Simulation summary

| Crystal | Symmetry | System | Functional | Remark | Formation energy from the elements [eV per atom] | lab value |
|---|---|---|---|---|---|---|
| trigonal intermetallic InIr5 | P-3m1, no. 164 | - | GGA-PBEsol | - | 0.15 | - |
| TiFe2Al | Fm-3m | - | PET-OMat-S (machine-learned potential) | - | -0.45 | - |
| Li4AgAuSb2 | P-4m2 | 1 + 1 superlattice | r²SCAN | - | -0.56 | - |
| rhombohedral CdHgSeS | R-3m, no. 166 | superlattice period 2 + 2 | GGA-PBEsol | - | -0.28 | - |
| monoclinic copper platinum cobalt oxide (CuPtCo2O4) | P2/c, no. 13 | superlattice period 2 + 2 | GGA-PBEsol | - | -0.92 | - |
| tetragonal Zr2Cu2SnSiP2 | P-4m2, no. 115 | - | MS1 | doubtful: it includes the strain energy of another functional's geometry | -0.59 | - |
| orthorhombic V2Ru2CoNiPt2 | Pmmm, no. 47 | superlattice period 2 + 2 | TM | doubtful: it includes the strain energy of another functional's geometry | -0.30 | - |
| rhombohedral scandium carbide (Sc3C) | R-3m, no. 166 | - | GGA-PBEsol | - | -0.29 | - |
| cubic iron germanide (Fe3Ge) | Pm-3n, no. 223 | - | GGA-PBEsol | - | -0.13 | - |
| tetragonal ordered Ba2Zn0.5Cd0.5 | P4/nmm, no. 129 | superlattice period 2 + 2 | r²SCAN | - | -0.20 | - |
| Co2Zn2SnGe | Amm2 | 1 + 1 superlattice | GGA-PBEsol | - | -0.10 | - |
| Al2PBi | R-3m | - | RPA@r2SCAN | - | -0.14 | - |
| monoclinic intermetallic SrAuSnPb | C2/m, no. 12 | superlattice period 2 + 2 | N12 | - | -0.36 | - |
| orthorhombic intermetallic YRhIn2 | Cmcm, no. 63 | - | SCAN+rVV10 | doubtful: it includes the strain energy of another functional's geometry | -0.79 | - |
| A15 Mo3Ge | - | - | LDA | doubtful: it includes the strain energy of another functional's geometry | -0.20 | formation enthalpy = -21 kJ/mol, or -0.0544 eV/atom |
| CaCoAuGe2 | I-4m2 | - | r²SCAN | - | -0.39 | - |
| tetragonal intermetallic LiPdCu6 | P4/nmm, no. 129 | superlattice period 2 + 2 | r2SCAN+SOC | - | -0.05 | - |
| tetragonal intermetallic HfBi2 | P4/nmm, no. 129 | - | HSE | - | -0.12 | - |
| orthorhombic hafnium zirconium zinc nitride (HfZrZnN) | Amm2, no. 38 | superlattice period 1 + 1 | GGA-PBEsol | - | -1.12 | - |
| tetragonal zirconium nickel gold silicide (ZrNiAuSi2) | I-4m2, no. 119 | - | GGA-PBEsol | - | -0.61 | - |
| tetragonal intermetallic Ta2WAl | P4/mmm, no. 123 | - | MS-B86bl | - | -0.11 | - |
| monoclinic ordered Ta2In0.5Ga0.5 | C2/m, no. 12 | - | BEEF-vdW | doubtful: it includes the strain energy of another functional's geometry | 0.07 | - |
| BaSrSb4 | P-1 | 2 + 2 superlattice | PET-OMat-S (machine-learned potential) | - | -0.69 | - |
| hexagonal Ba2Sr2Pt2AuZn | P-6m2, no. 187 | superlattice period 2 + 2 | PET-OMat-S (machine-learned potential) | - | -0.60 | - |